Simulation summary

orthorhombic Ra(OH)$_2$·3H$_2$O (No. 62) by r2SCAN+rVV10 -> volume per atom 9.3 Å³ per atom
Zn2Al3 (C2/m) by r2SCAN -> interband contribution to ε$_2$ at 0.5 eV 209, interband contribution to ε$_2$ at 0.75 eV 128, interband contribution to ε$_2$ at 1 eV 83, interband contribution to ε$_2$ at 1.25 eV 53, interband contribution to ε$_2$ at 1.5 eV 43, interband contribution to ε$_2$ at 2 eV 24
orthorhombic Ca$_2$AlRhO$_5$ (No. 36) by r2SCAN -> shear modulus 67.3 GPa, modulus of elasticity 171 GPa, transverse contraction ratio 0.27, D$_{calc}$ 4.70 g/cm³, incompressibility K 110 GPa, universal anisotropic index 1.0
monoclinic Y$_4$NiSeS$_2$ (No. 10) by r2SCAN -> shear modulus 43.3 GPa, modulus of elasticity 110 GPa, transverse contraction ratio 0.27, D$_{calc}$ 5.21 g/cm³, incompressibility K 79.9 GPa, universal anisotropic index 0.60